First-principles data

CsCl-type IrSc was studied in DFT (PBEsol), where its bulk modulus K equals 184 GPa.
Within DFT (PBEsol), O2Se2SnSr2 (C2/m, monoclinic) is found to have a bulk modulus K of 56 GPa.
Within DFT (PBEsol), C3Si2Ta (P63mc, hexagonal) is found to have a bulk modulus K of 214 GPa.
Within PET-OMAD-S (machine-learned potential), Nb2VB4 (Immm) is found to have a bulk modulus K of 246 GPa.
MoTa2W3 (P4/mmm, tetragonal) was studied in PET-MAD-S 1.6 (machine-learned potential), where its bulk modulus K equals 196 GPa.
Within DFT (PBEsol), CsMgBeF5 (P1) is found to have a bulk modulus K of 13 GPa.
Within PET-OMAD-S (machine-learned potential), Ca5SSe4 (Immm, orthorhombic) is found to have a bulk modulus K of 51 GPa.
AsLiN2 (I-42d, tetragonal) was studied in PET-MAD-S 1.6 (machine-learned potential), where its bulk modulus K equals 109 GPa.
Pd2PtTi (Cmcm, orthorhombic) was studied in EAM (force field), where its bulk modulus K equals 185 GPa.
Within PET-OMAD-S (machine-learned potential), BiInS2 (R3m, rhombohedral) is found to have a bulk modulus K of 37 GPa.
K2Li2Te4Zr (C222, orthorhombic) was studied in DFT (PBEsol), where its bulk modulus K equals 14 GPa.
Al5Ru (I4/mcm, tetragonal) was studied in DFT (PBEsol), where its bulk modulus K equals 110 GPa.